Simulation summary

[transition-state theory on r2SCAN+rVV10] amorphous SiBCN with 8% H (modelled as Si28B24N54C8H10), reaction Si-C + CH3OH → Si-OCH3 + H-C of one molecule with one Si-C bond, at one 1.82 Å bond picked for a low transition state, with the attacked Si bonded to 3 N and 1 C, and the leaving C to 1 B and 2 Si at angles of 106° and 133° to the bond (remark: not checked against measurements; the glass is a bond-switching model; other bonds change too; this glass's gap and easiest reactions may be those of defects; may be several orders of magnitude too high; the attacked bond doesn't fully break; no tunnelling or back reaction): log10 of the first-order rate constant in s⁻¹ at 25 °C for a molecule adjacent to the bond = 2.1
[r2SCAN with half a core hole] amorphous In-Ga oxide (In:Ga = 1:2), O atom (neighbours Ga at 1.88 Å (which has 5 O), Ga at 2.01 Å (6 O), In at 2.17 Å (6 O), In at 2.34 Å (6 O); 2.69 Å from the defect) at an O vacancy (charge +2; the missing O was bonded to 1 In and 2 Ga; nearest metals Ga at 2.1 Å, In at 2.1 Å, Ga at 2.2 Å, Ga at 2.6 Å and Ga at 3.4 Å), 1 eV broadening, energy scale calibrated to ZnO's measured peak (remark: such values missed their lab check; a learned potential made the glass): E_onset (O K-edge, σ = 0.25 Mb) = 532.12 eV, E_centroid (O K-edge XAS, 528–548 eV) = 539.02 eV, energy position of peak 1 of 3 in the O K-edge X-ray absorption near-edge structure = 535.2 eV, absorption peak position E_peak at the O K edge (peak 2 of 3) = 539.3 eV, energy of the 3rd of 3 absorption maxima at the oxygen K edge = 541.7 eV
[PBE0-D3(BJ)//ωB97X-D3(BJ)] gas-phase dissociative ionization e⁻ + CoCp(chd) → Co(chd) + Cp⁺ + 2 e⁻, chd: 1,3-cyclohexadiene (remark: not checked against measurements; the double hybrid and the other functionals disagree; a ground state's spin is unsure): thermochemical onset at 0 K = 12.24 eV
[transition-state theory on ωB97M-V//r2SCAN+rVV10] α-cristobalite SiO2(101) terminated by 4.9 non-geminal single silanol groups per nm², reaction O-Fe(acac)2* + H2O → O-Fe(OH)(acac)* + Hacac (co-reactant's ligand exchange; following O-H* + Fe(acac)3 → O-Fe(acac)2* + Hacac; the grafted Fe is bonded to one O of the surface), surface supercell of 1.63 nm² (remark: r2SCAN+rVV10 missed its lab check on barriers; a higher saddle may lie on the way; a lower path may exist; the products lie above the transition state): log10 of the rate coefficient in s⁻¹ for crossing the barrier out of the adsorbed state at 300 °C = 4.3, log10 of the rate coefficient in s⁻¹ for crossing the barrier out of the adsorbed state at 400 °C = 5.5
[r2SCAN] baddeleyite-type HfO2, complex of Si at the Hf position and Si at the Hf position, total magnetic moment 0 μB for q = 0 and 1 μB for q = -1 (remark: one charge is never the lowest (negative U); such values missed their lab check): lattice relaxation energy in charge state 0, starting from the relaxed structure of charge state -1 = 2.32 eV
[r2SCAN] TiAl in P4/mmm, unsupported 1.27-nm-thick nanosheet with (110) faces, made, 9 atomic layers thick, Al-terminated on both sides, indices refer to the four-atom unit cell: relaxed interlayer distance between layers 1 and 2 from the top = 1.292 Å, relaxed interlayer distance between layers 2 and 3 from the top = 1.420 Å, relaxed interlayer distance between layers 3 and 4 from the top = 1.421 Å
[RPBE//rev-vdW-DF2] BH3* dissociation to BH2* + H* on F/Ru(0001) with 11.8 F atoms/nm², A = 1.02 nm² (remark: not checked against measurements): ΔE_r (each adsorbed species calculated separately) = 0.07 eV
[rev-vdW-DF2] MoO2F2* dissociation to MoOF2* + O* on Al/Mo(110) with 14.3 Al atoms/nm², A = 1.12 nm² (remark: this method missed its lab check on clean surfaces' barriers; an adsorbed state may be short-lived; it may split as it lands): barrier height from the adsorbed reactant to the transition state = 0.40 eV
[HSE06 on r2SCAN geometries] amorphous oxide with a metal composition of In:Ga:Zn = 1:2:1, Ga atom (bonded to 4 O; 3.98 Å from the defect) at an O vacancy holding two H (charge +2; as one H on metal and a hydroxyl; the missing O was bonded to 1 In, 1 Ga and 1 Zn; nearest metals Zn at 1.9 Å, Ga at 2.1 Å, In at 2.9 Å, Ga at 3.3 Å and Ga at 3.3 Å) (remark: such values missed their lab check; a learned potential made the glass): ⁷¹Ga quadrupole coupling C_Q (eQV_zz/h) = -12.0 MHz
[PBE0-D3(BJ)/SMD//B3LYP-D4] cleavage by aqueous H3PO4 of the Si–N bond of Si(NH2)2-NH in cyclic Si(NH2)2NH(SiH2NH)3, a cluster model for silicon nitride, with 3 extra explicit water molecules and 1 M etchant, via an associative route (remark: this method missed its lab check): Gibbs free energy of association of the separated reactants into the reactant complex at 25 °C = -24.8 kJ/mol, free energy of the Si–O bond-forming transition state TS1 relative to the isolated reactants at 25 °C = 11.4 kJ/mol, Gibbs energy change from the separated reactants to the first intermediate (adduct) at 25 °C = -38.0 kJ/mol, Gibbs energy ΔG of transition state 2 (transfer of hydrogen) relative to the infinitely separated reactants at 25 °C = -41.1 kJ/mol, second-intermediate free energy referenced to the free reactants (adduct, 25 °C) = -45.2 kJ/mol, Gibbs free energy of TS3 (Si-N bond cleavage) relative to the separated reactants at 25 °C = -25.4 kJ/mol
[LAK on r2SCAN geometries] amorphous oxide with a metal composition of In:Ga:Zn = 3:2:1, O atom (bonded to 2 In and 1 Ga at 1.85 to 2.10 Å), pristine, quenched model 5 (remark: such values missed their lab check; a learned potential made the glass): ¹⁷O QCC (C_Q) = 5.17 MHz
[r2SCAN] amorphous In-Zn oxide (In:Zn = 2:1), In atom (bonded to 5 O; 3.28 Å from the defect) at interstitial H (charge +1; as a hydroxyl; nearest metals Zn at 2.4 Å, In at 2.5 Å, Zn at 2.5 Å, In at 2.9 Å and Zn at 3.1 Å) (remark: such values missed their lab check, which had only other elements; a learned potential made the glass): ¹¹⁵In C_Q = 150 MHz, quadrupole asymmetry parameter η = 0.66
[ωB97M-V//ωB97X-D3(BJ)] gas-phase ion-pair formation e⁻ + Se(NH2)(NHtBu) → Se(NH2)⁻ + NHtBu⁺ (rearranged) + e⁻ (remark: not checked against measurements): thermochemical onset at 0 K = 5.75 eV
[transition-state theory with Eckart tunneling on PW6B95-D3(BJ)//ωB97X-D3(BJ)] the gas-phase oxidative addition IrH(CO)3 + SiH2Cl2 → IrH(SiH2Cl)Cl(CO)3 (remark: the same calculation in ωB97M-V missed its lab check on rates; may be far slower at low pressure): log10 of the high-pressure-limit rate constant (cm³ molecule⁻¹ s⁻¹) at 100 °C = -24.0, log10 of the high-pressure-limit rate constant (cm³ molecule⁻¹ s⁻¹) at 200 °C = -22.2, log10 of the high-pressure-limit rate constant (cm³ molecule⁻¹ s⁻¹) at 300 °C = -21.0, log10 of the high-pressure-limit rate constant (cm³ molecule⁻¹ s⁻¹) at 400 °C = -20.2
[r2SCAN] amorphous oxide with a metal composition of In:Ga:Zn = 1:1:2, Ga atom (neighbours O at 1.82, 1.88 and 1.91 Å; nearest metal Zn at 2.89 Å; 4.85 Å from the defect) with the most spin in its sphere at an O vacancy (charge +1; the missing O was bonded to 2 Ga and 1 Zn; nearest metals Ga at 1.9 Å, Zn at 2.3 Å, Ga at 2.4 Å, Zn at 3.1 Å and Ga at 3.5 Å) (remark: a learned potential made the glass; this form is never the stable one in HSE06): spin-up minus spin-down s-electron count in the atomic PAW sphere = 0.100 electrons, n_p↑ − n_p↓ within the atomic PAW sphere = 0.090 electrons, d-orbital spin population in the atom's PAW sphere = 0.012 electrons
[r2SCAN+rVV10] initially bare HfN(100), after adsorbing 9.8 F per nm², 0.81 nm² cell (remark: a rebuilt layer, which a real surface needn't reach; r2SCAN+rVV10's magnetism here may be an artefact): Φ = 5.12 eV, work function shift with respect to the unmodified surface = 2.67 eV
[TASK on r2SCAN geometries] F-43m InSb containing 9.0×10²⁰ cm⁻³ of Zn_In defects (6.25% of In sites), periodic dopant array, charge state q = 0, cell fixed to the undoped r2SCAN+rVV10 lattice, no SOC (remark: the same calculation in HSE06 missed its lab check): theoretical Δ(E_C − E_V) on doping for the host-like band edges = 0.010 eV
[r2SCAN] amorphous oxide with a metal composition of In:Ga:Zn = 2:3:1, O atom (bonded to 3 In; 2.80 Å from the defect) at interstitial H (charge -1; as a hydroxyl; nearest metals Zn at 2.3 Å, Zn at 2.4 Å, In at 2.6 Å, Ga at 2.6 Å and Ga at 2.7 Å) (remark: not checked against measurements; a learned potential made the glass; metals trap two of the electrons, and in HSE06 such forms are almost never as stable as charge +1; includes a lasting rearrangement of the glass; without the cell's charged background, about 0.2 eV higher per unit of positive charge; with the core hole its sign may differ): ΔE_B(O 1s, initial state) with respect to the pristine-film O average = -0.52 eV, initial-state chemical shift of the O 1s XPS binding energy from the same atom's defect-free value = -0.11 eV
[r2SCAN ΔSCF on r2SCAN+rVV10 geometries] beta-Ga2O3 (010) (clean surface), Cl atom (bonded to 2 Ga of the surface; one of 2 alike) of reacted SiCl4 (split into Cl2Si (on O) and 2 × Cl (on Ga)), adsorbed at an areal density of 0.73/nm² (remark: not checked against measurements; the surface is metastable, as it has a lower form; other products may be lower): chemical shift ΔE_b of the chlorine 2p3/2 binding energy relative to chlorine bonded to silicon in SiCl4 vapour = -1.31 eV, initial-state contribution to the Cl 2p3/2 core-level shift relative to Cl bonded to Si in gas-phase SiCl4 = 0.35 eV, final-state term of ΔBE(Cl 2p3/2) vs. gas-phase SiCl4 (reference Cl bonded to Si) = -1.66 eV
[r2SCAN on HSE06 geometries] corundum (Al2O3), complex of Y at the Al position and Ge at the Al position, charge 0, spin 1/2, about C3 symmetry, nucleus: Ge with 6 O at 1.98 to 2.12 Å, part of the defect and with the most spin (remark: this charge is never the stable one; the isotropic part lacks core polarization): ⁷³Ge Fermi contact hyperfine interaction = -1607 MHz, b(⁷³Ge) (hyperfine tensor with A∥ = a + 2b) = -0.54 MHz
[rev-vdW-DF2//r2SCAN+rVV10] α-PdCl2(110) slab, reaction Pd(hfac)2* → Pd vacancy + Pd(hfac)2(g) at a top Pd atom (originally bonded to 4 Cl), cell area 1.55 nm² (remark: not checked against measurements; a state may be metastable): energy to desorb the etch product = 1.25 eV
[LAK on r2SCAN geometries] amorphous InGaZnO4, O atom (bonded to 3 In and 1 Ga; 3.45 Å from the defect) at an O vacancy holding one H (charge -1; as H on metal; the missing O was bonded to 1 In, 2 Ga and 1 Zn; nearest metals Zn at 1.9 Å, Ga at 1.9 Å, In at 2.5 Å, Ga at 2.9 Å and Ga at 3.1 Å) (remark: such values missed their lab check; a learned potential made the glass; it may ionize in a larger cell; metals trap two of the electrons, and in HSE06 such forms are almost never as stable as charge +1; includes a lasting rearrangement of the glass; the sign means little, as η is near 1): ¹⁷O QCC (C_Q) = 2.64 MHz
[HSE06 (relaxed in HSE06)] substitutional F on the O site in amorphous In-Zn-O (In:Zn = 5:1), O site originally coordinated by Zn (1.90 Å) and two In (2.09 and 2.22 Å) (remark: a learned potential made the glass; not checked against measurements; one site in one model): Fermi level, counted upwards from the conduction band minimum, at which the ion takes two electrons and parts into a neutral O vacancy and a distant ion (charge +1) = 1.77 eV
[G0W0@ωB97X-D3(BJ)//ωB97X-D3(BJ)] gaseous Zr(tBu)Cl3, name: (tert-butyl)trichlorozirconium (remark: not checked against measurements): IE of occupied level 13, numbered from the top with degenerate levels merged = 24.3 eV, IE of occupied level 14, numbered from the top with degenerate levels merged = 24.7 eV, IE of occupied level 15, numbered from the top with degenerate levels merged = 25.4 eV, IE of occupied level 16, numbered from the top with degenerate levels merged = 38.0 eV